First-principles data

Q: What does r2SCAN give for Ti4MnRh (space group P4/mmm)?
A: The net spin moment is 0.00 μB/atom.